Relaxed structures from a DFT study of these cases:
- a regular Ge-Ge bond with added 2 H near the interface of nitrided GeO2 on Ge(001)
- a regular Ge-Ge bond near the interface of nitrided GeO2 on Ge(001)

They can include metastable forms and reference structures, such as a clean host or a free molecule. Learned potentials proposed many of the starting structures, and made any amorphous part.

A periodic cell (Ge125H6N8O56, charge +2), relaxed in r2SCAN:
195
Lattice="11.3532 0 0 0 11.3532 0 0.4159 -0.037 28.0251" pbc="T T T"
O 5.706 5.352 0.25
O 11.331 5.857 0.159
Ge 4.795 10.355 0.712
Ge 1.298 0.988 0.821
Ge 10.309 4.339 0.865
Ge 6.834 6.56 0.918
Ge 10.751 10.637 0.901
Ge 4.437 4.282 0.993
Ge 1.6 7.007 1.063
Ge 6.799 0.789 1.166
Ge 5.873 8.541 2.109
Ge 0.338 2.813 2.196
Ge 8.649 5.562 2.223
Ge 0.167 8.658 2.171
Ge 3.063 11.302 2.213
Ge 8.862 0.063 2.253
Ge 5.779 2.68 2.368
Ge 3.02 5.602 2.447
Ge 10.093 7.126 3.565
Ge 7.407 9.863 3.587
Ge 10.146 1.539 3.693
Ge 7.257 4.155 3.699
Ge 4.485 7.155 3.669
Ge 1.68 9.887 3.683
Ge 4.324 1.361 3.781
Ge 1.615 4.169 3.784
Ge 0.221 0.015 5.037
Ge 0.151 5.676 5.041
Ge 5.893 11.275 5.025
Ge 5.876 5.671 5.07
Ge 3.058 8.498 5.138
Ge 8.723 8.483 5.103
Ge 2.995 2.784 5.236
Ge 8.711 2.843 5.16
Ge 7.285 1.356 6.491
Ge 4.465 4.256 6.528
Ge 10.119 4.285 6.538
Ge 1.613 7.049 6.494
Ge 7.288 7.076 6.517
Ge 4.49 9.912 6.526
Ge 10.167 9.938 6.479
Ge 1.564 1.361 6.588
Ge 5.881 2.804 7.907
Ge 3.032 5.655 7.948
Ge 8.708 5.689 7.944
Ge 0.218 8.5 7.898
Ge 3.046 11.311 7.94
Ge 8.727 11.331 7.92
Ge 0.164 2.83 7.962
Ge 5.872 8.485 7.956
Ge 4.448 1.4 9.329
Ge 7.281 4.252 9.318
Ge 10.144 7.109 9.336
Ge 7.312 9.917 9.342
Ge 10.1 1.415 9.393
Ge 1.614 4.23 9.367
Ge 4.442 7.075 9.394
Ge 1.644 9.872 9.354
Ge 5.877 -0.008 10.73
Ge 0.206 5.691 10.749
Ge 0.213 11.297 10.737
Ge 3.04 2.797 10.762
Ge 8.666 2.883 10.774
Ge 5.879 5.636 10.778
Ge 3.037 8.489 10.842
Ge 8.724 8.504 10.759
Ge 1.643 1.334 12.159
Ge 7.211 1.472 12.154
Ge 4.454 4.206 12.188
Ge 10.099 4.331 12.167
Ge 7.317 7.078 12.178
Ge 4.516 9.932 12.207
Ge 10.152 9.894 12.18
Ge 1.596 7.051 12.252
Ge 8.694 0.06 13.435
Ge 11.502 2.794 13.419
Ge 3.113 -0.016 13.645
Ge 3.052 5.588 13.61
Ge 5.934 8.484 13.616
Ge 5.794 2.803 13.7
Ge 8.729 5.764 13.687
Ge 11.5 8.453 13.684
Ge 10.069 1.46 14.859
Ge 1.534 4.1 14.874
Ge 7.375 10.034 14.911
Ge 7.309 4.245 14.99
Ge 4.487 7.043 14.996
Ge 1.669 9.886 14.981
Ge 4.406 1.382 15.253
Ge 10.02 7.209 15.307
Ge 0.243 0.096 16.144
Ge 8.752 2.872 16.343
Ge 0.357 5.69 16.274
Ge 2.782 8.129 16.34
Ge 6.048 5.787 16.405
Ge 2.55 2.567 16.52
Ge 9.083 9.284 16.505
Ge 5.995 11.281 16.499
O 1.725 6.748 16.569
O 7.254 7.032 16.894
N 1.258 1.333 17.183
H 9.688 3.713 17.205
N 10.49 10.328 17.184
O 4.958 10.205 17.474
Ge 7.261 1.599 17.775
O 11.561 4.786 17.83
N 2.985 3.639 18.025
O 5.445 5.25 17.987
O 3.203 8.218 18.049
O 5.718 2.451 18.092
N 8.091 9.416 18.103
Ge 7.342 7.797 18.483
Ge 4.726 3.783 18.614
Ge 4.564 9.032 18.716
Ge 1.565 0.663 18.838
O 11.233 7.885 18.85
Ge 11.143 9.631 18.773
O 1.419 10.262 18.821
Ge 1.59 4.477 18.889
O 5.769 7.873 19.195
O 3.205 0.994 19.326
N 8.226 1.14 19.325
O 8.413 6.893 19.491
Ge 8.48 10.636 19.474
O 1.901 6.023 19.654
O 8.531 4.037 19.814
O 0.389 0.995 20.085
O 10.072 10.182 20.059
Ge 0.477 6.898 20.172
O 1.047 3.619 20.311
O 4.152 9.701 20.265
O 4.842 3.801 20.369
Ge 8.863 5.605 20.537
Ge 3.917 0.01 20.591
Ge 8.467 2.457 20.635
O 7.292 10.125 20.645
O 5.415 0.853 20.856
O 10.565 5.869 20.852
Ge 11.646 2.335 21.183
Ge 5.401 2.515 21.421
O 1.061 7.944 21.452
O 9.943 2.436 21.611
O 7.118 2.658 21.793
O 2.901 0.05 22.003
O 7.933 5.718 22.044
Ge 7.397 10.065 22.369
O 1.213 2.19 22.69
O 4.202 2.551 22.735
O 8.227 8.531 22.66
Ge 2.8 1.496 22.977
Ge 7.363 7.069 22.972
O 5.649 7.432 22.974
H 6.037 10.198 23.005
O 8.554 11.281 23.002
Ge 1.464 7.493 23.07
O 1.595 5.721 23.243
O 2.984 8.193 23.601
O 11.475 8.141 24.028
Ge 4.433 7.424 24.236
O 3.007 0.852 24.606
O 4.144 5.724 24.602
Ge 8.685 0.013 24.736
Ge 2.485 5.186 24.669
O 7.66 6.741 24.679
O 2.468 3.52 25.164
O 0.509 10.854 25.187
O 6.987 0.059 25.259
Ge 11.064 9.297 25.266
O 9.383 9.852 25.315
O 9.468 1.426 25.445
H 6.995 3.903 25.561
O 4.921 8.249 25.708
Ge 2.083 -0.028 25.82
O 5.039 2.39 25.774
N 7.969 4.053 25.814
O 10.243 5.634 25.767
Ge 8.515 5.734 25.753
O 1.734 6.219 25.882
Ge 6.032 1.054 26.313
Ge 3.363 2.624 26.416
O 2.574 9.743 26.362
Ge 8.856 2.644 26.536
Ge 11.534 6.528 26.528
H 7.641 7.628 26.741
O 11.165 8.226 26.701
N 2.189 1.322 27.058
Ge 3.962 8.888 27.089
O 8.073 6.884 27.198
O 4.942 0.124 27.252
N 7.36 1.867 27.449
H 10.604 10.402 27.528
O 10.139 3.198 27.575
H 6.895 2.719 27.773
O 3.678 3.704 27.785
O 3.148 7.467 27.851

A periodic cell (Ge125H6N8O56, charge +1, net moment 1 μB), relaxed in r2SCAN:
195
Lattice="11.3532 0 0 0 11.3532 0 0.4159 -0.037 28.0251" pbc="T T T"
O 5.687 5.11 0.052
O 5.533 0.051 0.22
O 0.211 6.167 0.255
Ge 4.479 10.055 0.833
Ge 1.152 0.918 0.857
Ge 6.728 6.367 0.853
Ge 10.65 10.557 0.935
Ge 4.382 4.267 0.992
Ge 9.56 3.552 1.091
Ge 1.557 7.086 1.076
Ge 7.701 1.924 1.313
Ge 5.872 8.452 2.057
Ge 0.18 2.727 2.219
Ge 8.651 5.572 2.155
Ge 8.806 0.004 2.314
Ge 0.176 8.687 2.268
Ge 2.924 11.305 2.263
Ge 5.767 2.831 2.447
Ge 2.983 5.659 2.406
Ge 10.07 7.113 3.551
Ge 7.285 9.867 3.572
Ge 4.357 1.332 3.726
Ge 1.543 4.176 3.687
Ge 4.448 7.16 3.679
Ge 10.134 1.436 3.807
Ge 7.227 4.32 3.778
Ge 1.604 9.928 3.802
Ge 0.136 5.678 5.029
Ge 2.969 2.798 5.131
Ge 8.683 8.497 5.053
Ge 5.867 11.291 5.059
Ge 0.183 0.003 5.19
Ge 8.67 2.866 5.152
Ge 5.832 5.753 5.151
Ge 3.034 8.509 5.158
Ge 7.25 1.396 6.51
Ge 4.403 4.266 6.507
Ge 10.097 4.298 6.53
Ge 1.582 7.049 6.503
Ge 4.458 9.931 6.549
Ge 10.095 9.909 6.527
Ge 1.577 1.421 6.599
Ge 7.27 7.146 6.551
Ge 8.688 0.006 7.934
Ge 5.838 2.844 7.903
Ge 8.69 5.716 7.939
Ge 0.185 8.494 7.914
Ge 3.026 -0.007 7.954
Ge 0.151 2.87 7.968
Ge 3.004 5.669 7.954
Ge 5.852 8.531 7.991
Ge 4.431 1.43 9.342
Ge 7.25 4.285 9.311
Ge 10.085 1.438 9.39
Ge 1.588 4.262 9.386
Ge 4.419 7.093 9.398
Ge 10.12 7.116 9.357
Ge 1.613 9.897 9.351
Ge 7.284 9.961 9.374
Ge 0.192 11.322 10.741
Ge 5.851 0.028 10.756
Ge 3.016 2.823 10.771
Ge 8.644 2.914 10.763
Ge 0.183 5.713 10.774
Ge 5.865 5.669 10.783
Ge 3.014 8.516 10.837
Ge 8.702 8.531 10.768
Ge 1.621 1.357 12.165
Ge 7.197 1.506 12.161
Ge 4.438 4.235 12.187
Ge 10.069 4.352 12.175
Ge 7.295 7.108 12.188
Ge 10.132 9.922 12.186
Ge 4.488 9.956 12.215
Ge 1.578 7.083 12.258
Ge 8.674 0.088 13.441
Ge 11.478 2.817 13.421
Ge 3.087 0.006 13.65
Ge 3.04 5.618 13.608
Ge 5.913 8.514 13.623
Ge 5.775 2.834 13.701
Ge 8.708 5.794 13.691
Ge 11.481 8.483 13.69
Ge 10.049 1.485 14.866
Ge 1.524 4.122 14.864
Ge 7.36 10.056 14.919
Ge 7.287 4.275 14.992
Ge 4.47 7.071 15.004
Ge 1.647 9.911 14.994
Ge 4.392 1.4 15.246
Ge 10.004 7.233 15.307
Ge 11.571 0.119 16.154
Ge 8.733 2.906 16.341
Ge 0.347 5.717 16.256
Ge 2.763 8.156 16.349
Ge 6.027 5.811 16.41
Ge 2.536 2.578 16.504
Ge 9.07 9.302 16.512
Ge 5.983 11.31 16.5
O 1.704 6.779 16.595
O 7.242 7.042 16.913
N 1.234 1.359 17.188
H 9.664 3.747 17.207
N 10.465 10.361 17.205
O 4.951 10.253 17.503
Ge 7.247 1.631 17.769
O 11.537 4.802 17.807
N 2.971 3.649 18.006
O 5.423 5.272 17.993
O 5.711 2.472 18.14
O 3.187 8.262 18.059
N 8.077 9.431 18.109
Ge 7.325 7.817 18.495
Ge 4.701 3.806 18.614
Ge 4.551 9.069 18.728
Ge 1.543 0.693 18.841
Ge 11.116 9.663 18.793
O 1.393 10.292 18.842
Ge 1.571 4.483 18.853
O 11.229 7.918 18.867
O 5.749 7.9 19.203
O 3.189 1.022 19.316
N 8.219 1.17 19.317
O 8.388 6.92 19.521
Ge 8.447 10.664 19.471
O 1.918 6.025 19.6
O 8.546 4.057 19.786
O 0.377 1.013 20.103
O 10.033 10.203 20.078
Ge 0.514 6.909 20.15
O 1.007 3.638 20.274
O 4.136 9.738 20.279
O 4.779 3.831 20.373
Ge 8.894 5.616 20.518
Ge 3.891 0.048 20.593
Ge 8.448 2.486 20.621
O 7.195 10.199 20.594
O 10.594 5.883 20.821
O 5.385 0.893 20.881
Ge 11.62 2.371 21.177
Ge 5.371 2.56 21.423
O 1.162 7.886 21.444
O 9.916 2.455 21.611
O 7.092 2.725 21.77
O 2.862 0.113 21.994
O 8.015 5.695 22.057
Ge 7.238 10.04 22.312
O 8.186 8.562 22.499
O 1.194 2.266 22.681
O 4.194 2.595 22.76
H 5.856 10.049 22.918
Ge 2.773 1.555 22.977
Ge 7.456 7.069 22.955
O 5.727 7.326 23.002
Ge 1.531 7.395 23.062
O 8.264 11.291 23.061
O 1.671 5.621 23.24
O 3.066 8.09 23.56
O 11.521 8.114 23.928
Ge 4.489 7.317 24.233
O 2.931 0.893 24.591
O 4.217 5.618 24.59
O 7.911 6.878 24.637
Ge 2.546 5.107 24.697
H 7.399 3.946 24.816
Ge 8.585 11.233 24.768
O 0.449 10.856 25.113
O 2.575 3.442 25.214
Ge 11.083 9.257 25.163
O 9.381 9.727 25.184
O 9.44 1.319 25.305
N 8.217 4.09 25.397
O 7.008 11.208 25.59
Ge 8.69 5.779 25.692
O 4.963 8.151 25.717
O 1.834 6.235 25.823
Ge 2.01 11.31 25.751
O 10.398 5.754 25.854
O 4.977 1.877 26.133
O 2.65 9.722 26.063
Ge 8.953 2.687 26.26
Ge 3.334 2.486 26.522
Ge 11.708 6.609 26.629
O 11.335 8.324 26.636
H 7.503 7.458 26.686
Ge 6.247 0.878 26.776
Ge 3.897 8.865 26.963
N 2.175 1.17 27.105
O 8.011 6.768 27.152
O 10.199 3.3 27.3
N 7.525 2.126 27.399
H 6.992 3.003 27.49
H 10.466 10.27 27.584
O 3.102 7.551 27.822
O 3.601 3.588 27.859

A periodic cell (Ge125H6N8O56, charge +2), relaxed in r2SCAN:
195
Lattice="11.3532 0 0 0 11.3532 0 0.4159 -0.037 28.0251" pbc="T T T"
O 5.428 0.12 0.179
O 5.635 5.409 0.164
O 0.235 6.21 0.252
Ge 6.899 6.526 0.746
H 5.536 0.735 0.934
Ge 1.166 0.916 0.859
Ge 4.395 9.93 0.866
Ge 4.439 4.376 1
Ge 10.651 10.57 0.951
Ge 1.561 7.1 1.11
Ge 7.75 1.963 1.189
Ge 9.569 3.623 1.164
Ge 5.899 8.423 2.091
Ge 0.199 2.721 2.234
Ge 8.809 0.062 2.306
Ge 8.592 5.592 2.261
Ge 0.17 8.694 2.282
Ge 2.911 11.285 2.296
Ge 5.81 2.861 2.384
Ge 2.975 5.66 2.43
Ge 10.079 7.116 3.575
Ge 7.316 9.884 3.559
Ge 4.392 1.35 3.694
Ge 1.544 4.181 3.704
Ge 4.449 7.141 3.7
Ge 10.139 1.438 3.824
Ge 7.227 4.27 3.83
Ge 1.594 9.911 3.833
Ge 0.122 5.662 5.047
Ge 5.865 11.272 5.042
Ge 2.971 2.781 5.125
Ge 8.677 8.489 5.064
Ge 0.185 0.003 5.208
Ge 8.681 2.842 5.19
Ge 5.824 5.728 5.173
Ge 3.039 8.495 5.173
Ge 7.252 1.361 6.513
Ge 4.395 4.238 6.52
Ge 1.579 7.034 6.508
Ge 10.092 9.9 6.533
Ge 1.587 1.409 6.61
Ge 10.095 4.288 6.556
Ge 7.269 7.13 6.556
Ge 4.459 9.922 6.552
Ge 5.828 2.804 7.909
Ge 0.175 8.473 7.921
Ge 0.156 2.855 7.979
Ge 2.987 5.64 7.963
Ge 8.684 5.704 7.954
Ge 5.848 8.514 7.992
Ge 3.027 11.329 7.964
Ge 8.677 11.327 7.951
Ge 7.243 4.258 9.309
Ge 4.425 1.405 9.359
Ge 10.083 1.417 9.389
Ge 1.581 4.24 9.405
Ge 4.412 7.071 9.394
Ge 10.115 7.097 9.371
Ge 1.608 9.875 9.352
Ge 7.275 9.931 9.388
Ge 0.183 11.296 10.742
Ge 5.845 0.001 10.766
Ge 3.01 2.8 10.784
Ge 8.636 2.887 10.763
Ge 5.85 5.638 10.781
Ge 0.176 5.692 10.785
Ge 3.004 8.488 10.838
Ge 8.694 8.506 10.779
Ge 1.611 1.331 12.168
Ge 7.191 1.48 12.165
Ge 4.429 4.211 12.197
Ge 10.061 4.326 12.177
Ge 7.284 7.078 12.187
Ge 4.479 9.928 12.216
Ge 10.125 9.898 12.191
Ge 1.572 7.058 12.266
Ge 8.668 0.064 13.444
Ge 11.466 2.789 13.424
Ge 3.033 5.595 13.62
Ge 5.9 8.483 13.624
Ge 5.767 2.806 13.704
Ge 8.693 5.761 13.691
Ge 11.475 8.458 13.691
Ge 3.076 11.329 13.651
Ge 10.041 1.458 14.872
Ge 1.514 4.093 14.865
Ge 7.351 10.029 14.911
Ge 7.276 4.244 14.994
Ge 4.463 7.047 15.016
Ge 1.637 9.885 14.996
Ge 4.382 1.37 15.246
Ge 9.996 7.202 15.3
Ge 11.561 0.09 16.157
Ge 8.723 2.878 16.345
Ge 0.337 5.687 16.256
Ge 6.024 5.781 16.414
Ge 2.752 8.134 16.354
Ge 2.523 2.545 16.506
Ge 9.059 9.266 16.5
Ge 5.974 11.278 16.499
O 1.7 6.747 16.574
O 7.251 6.996 16.915
N 1.224 1.328 17.19
H 9.654 3.721 17.207
N 10.451 10.325 17.193
O 4.93 10.217 17.482
Ge 7.231 1.606 17.77
O 11.527 4.775 17.804
N 2.958 3.621 17.999
O 5.413 5.239 17.989
O 5.686 2.439 18.116
O 3.159 8.25 18.064
N 8.067 9.392 18.09
Ge 7.316 7.781 18.497
Ge 4.688 3.775 18.61
Ge 4.537 9.045 18.724
Ge 1.526 0.667 18.85
Ge 11.094 9.636 18.79
O 1.37 10.268 18.843
Ge 1.561 4.456 18.852
O 11.22 7.893 18.858
O 5.726 7.86 19.174
O 3.171 0.997 19.331
N 8.2 1.146 19.315
O 8.368 6.892 19.538
Ge 8.421 10.635 19.451
O 1.918 6 19.588
O 8.542 4.033 19.784
O 0.354 0.989 20.105
Ge 0.518 6.889 20.141
O 10.003 10.178 20.068
O 1.008 3.608 20.273
O 4.129 9.716 20.276
O 4.769 3.805 20.366
Ge 8.899 5.588 20.525
O 7.124 10.158 20.515
Ge 3.883 0.025 20.602
Ge 8.432 2.464 20.621
O 10.604 5.858 20.807
O 5.372 0.876 20.899
Ge 11.601 2.351 21.175
Ge 5.36 2.547 21.432
O 1.175 7.881 21.421
O 9.899 2.437 21.614
O 7.081 2.72 21.771
O 2.861 0.082 22.012
O 8.07 5.659 22.09
Ge 7.17 9.985 22.234
O 8.199 8.564 22.393
O 1.176 2.243 22.679
O 4.171 2.592 22.759
H 5.794 9.932 22.848
O 8.144 11.296 22.947
Ge 2.758 1.543 22.964
Ge 7.617 7.065 23.011
Ge 1.57 7.436 23.044
O 5.883 7.236 23.151
O 1.638 5.661 23.282
O 3.153 8.069 23.484
O 11.599 8.229 23.907
Ge 4.535 7.287 24.235
H 7.953 4.117 24.378
O 2.91 0.939 24.604
O 4.208 5.606 24.615
O 8.401 6.998 24.567
Ge 8.516 11.313 24.641
Ge 2.526 5.16 24.73
O 9.306 1.495 25.022
Ge 11.041 9.33 25.126
O 9.362 9.85 25.091
O 0.416 10.929 25.202
O 2.494 3.511 25.308
N 8.127 4.205 25.378
O 6.932 11.255 25.493
O 4.937 8.167 25.71
Ge 2.005 0.007 25.77
Ge 8.684 5.879 25.825
O 1.865 6.362 25.831
O 10.454 5.591 26.033
O 4.963 1.91 26.121
O 2.61 9.752 26.094
Ge 8.79 2.723 26.153
Ge 3.349 2.554 26.551
Ge 11.716 6.671 26.628
O 11.198 8.337 26.585
Ge 6.339 1.03 26.671
H 10.47 4.254 26.757
Ge 3.876 8.868 26.921
N 2.207 1.211 27.135
O 10.153 3.392 27.213
O 8.224 6.734 27.267
N 7.713 1.952 27.381
H 10.495 10.277 27.594
O 3.668 3.651 27.88
O 3.143 7.608 27.909

A periodic cell (Ge125H6N8O56, charge +2), relaxed in r2SCAN:
195
Lattice="11.3532 0 0 0 11.3532 0 0.4159 -0.037 28.0251" pbc="T T T"
O 5.464 0.07 0.144
O 5.656 5.444 0.139
O 0.082 6.234 0.083
H 10.614 6.352 0.592
Ge 1.174 0.938 0.837
Ge 6.967 6.486 0.758
Ge 4.419 9.921 0.842
H 5.683 0.632 0.916
Ge 10.636 10.604 0.926
Ge 4.463 4.386 0.953
Ge 9.572 3.593 1.071
Ge 1.58 7.155 1.081
Ge 7.746 1.959 1.212
Ge 5.928 8.41 2.058
Ge 0.17 2.717 2.222
Ge 8.804 0.062 2.321
Ge 8.588 5.513 2.304
Ge 0.118 8.704 2.258
Ge 2.913 11.273 2.261
Ge 5.795 2.853 2.369
Ge 2.964 5.635 2.385
Ge 10.06 7.086 3.587
Ge 7.316 9.873 3.555
Ge 4.379 1.342 3.678
Ge 1.532 4.163 3.683
Ge 4.45 7.131 3.66
Ge 10.152 1.422 3.828
Ge 1.6 9.892 3.803
Ge 7.206 4.227 3.857
Ge 0.132 5.649 5.046
Ge 5.862 11.269 5.03
Ge 2.966 2.773 5.114
Ge 8.67 8.483 5.067
Ge 8.685 2.813 5.199
Ge 5.808 5.713 5.164
Ge 3.043 8.477 5.151
Ge 0.189 11.332 5.198
Ge 7.25 1.343 6.518
Ge 4.387 4.226 6.519
Ge 1.584 7.024 6.503
Ge 4.455 9.915 6.537
Ge 10.095 9.885 6.534
Ge 1.586 1.395 6.6
Ge 10.092 4.277 6.554
Ge 7.258 7.115 6.55
Ge 5.827 2.795 7.907
Ge 0.177 8.46 7.92
Ge 0.155 2.841 7.974
Ge 2.985 5.629 7.964
Ge 8.68 5.693 7.951
Ge 5.843 8.507 7.985
Ge 3.028 11.321 7.958
Ge 8.677 11.311 7.954
Ge 7.241 4.248 9.311
Ge 1.608 9.868 9.35
Ge 4.425 1.395 9.359
Ge 10.08 1.408 9.389
Ge 1.579 4.228 9.404
Ge 4.411 7.064 9.393
Ge 10.115 7.086 9.37
Ge 7.272 9.918 9.388
Ge 0.182 11.289 10.742
Ge 5.845 -0.007 10.768
Ge 3.01 2.792 10.785
Ge 8.635 2.879 10.767
Ge 5.85 5.632 10.783
Ge 0.176 5.681 10.788
Ge 3.003 8.481 10.84
Ge 8.693 8.494 10.78
Ge 1.611 1.323 12.169
Ge 7.19 1.472 12.171
Ge 4.428 4.207 12.201
Ge 10.06 4.319 12.181
Ge 7.285 7.069 12.193
Ge 4.478 9.922 12.22
Ge 10.123 9.89 12.191
Ge 1.575 7.05 12.272
Ge 8.67 0.056 13.449
Ge 11.467 2.783 13.426
Ge 3.04 5.592 13.633
Ge 5.902 8.481 13.628
Ge 5.767 2.803 13.71
Ge 8.695 5.753 13.701
Ge 11.47 8.451 13.693
Ge 3.075 11.325 13.656
Ge 10.042 1.454 14.875
Ge 1.51 4.091 14.87
Ge 7.347 10.028 14.921
Ge 7.279 4.237 15.007
Ge 4.477 7.048 15.032
Ge 1.632 9.88 14.995
Ge 4.377 1.374 15.252
Ge 9.991 7.205 15.311
Ge 11.56 0.088 16.161
Ge 0.331 5.683 16.264
Ge 8.724 2.864 16.358
Ge 6.045 5.784 16.433
Ge 2.746 8.13 16.352
Ge 2.518 2.55 16.517
Ge 9.046 9.269 16.522
Ge 5.965 11.279 16.502
O 1.704 6.734 16.567
O 7.3 6.96 16.965
N 1.221 1.327 17.195
H 9.657 3.707 17.22
N 10.444 10.33 17.199
O 4.914 10.208 17.464
Ge 7.23 1.593 17.787
O 11.529 4.777 17.817
N 2.958 3.629 18.008
O 5.409 5.241 17.995
O 5.683 2.441 18.089
O 3.127 8.262 18.066
N 8.061 9.394 18.121
Ge 7.31 7.782 18.532
Ge 4.692 3.773 18.611
Ge 4.515 9.047 18.715
Ge 11.089 9.642 18.794
O 1.365 10.269 18.85
Ge 1.527 0.668 18.855
Ge 1.565 4.469 18.866
O 11.183 7.893 18.851
O 5.695 7.852 19.144
O 3.178 0.993 19.315
N 8.182 1.139 19.346
Ge 8.421 10.628 19.492
O 1.892 6.022 19.608
O 8.299 6.938 19.669
O 8.494 4.053 19.829
O 0.36 1.003 20.11
Ge 0.469 6.888 20.137
O 10.017 10.188 20.082
O 1.04 3.615 20.295
O 4.133 9.721 20.272
O 4.802 3.804 20.364
Ge 3.894 0.031 20.595
Ge 8.434 2.467 20.644
Ge 8.858 5.597 20.593
O 7.186 10.1 20.604
O 10.578 5.837 20.804
O 5.388 0.877 20.875
Ge 11.615 2.361 21.187
Ge 5.378 2.541 21.432
O 1.075 7.905 21.431
O 9.913 2.458 21.615
O 7.091 2.7 21.806
O 2.866 0.1 21.998
O 8.077 5.673 22.184
Ge 7.265 10.001 22.332
O 8.228 8.544 22.595
O 1.188 2.247 22.692
O 4.187 2.599 22.749
O 5.739 7.349 22.935
Ge 2.776 1.553 22.964
Ge 1.533 7.438 23.025
H 5.894 10.045 22.957
O 8.3 11.306 22.967
Ge 7.472 7.058 23.057
O 1.636 5.673 23.281
O 3.075 8.123 23.492
O 11.602 8.138 24.029
Ge 4.505 7.347 24.155
H 7.845 3.982 24.466
O 2.975 0.917 24.587
O 4.217 5.664 24.563
Ge 8.606 0.007 24.678
Ge 2.56 5.144 24.696
O 7.723 6.866 24.768
O 9.437 1.484 25.121
Ge 11.075 9.378 25.148
O 9.393 9.856 25.15
O 0.464 10.962 25.114
O 2.6 3.478 25.209
N 8.123 4.114 25.434
O 6.98 11.299 25.442
O 10.374 5.847 25.512
O 4.915 8.213 25.641
Ge 2.03 0.034 25.752
Ge 8.622 5.808 25.79
O 1.865 6.2 25.925
O 5 1.898 26.134
O 2.591 9.775 26.119
Ge 8.932 2.738 26.261
Ge 11.622 6.702 26.316
Ge 3.389 2.559 26.518
O 11.316 8.397 26.613
Ge 6.398 1.038 26.659
Ge 3.882 8.882 26.888
N 2.223 1.238 27.113
O 10.174 3.46 27.29
N 7.77 1.902 27.409
O 8.497 6.525 27.389
H 10.456 10.308 27.578
O 3.688 3.698 27.818
O 3.111 7.595 27.842
